We ran r2SCAN+SOC on a (010) slab of In3Al2P5 (indium aluminum phosphide) (C2/m, No. 12) (3.7 Å film) and found that its electron affinity is 4.56 eV.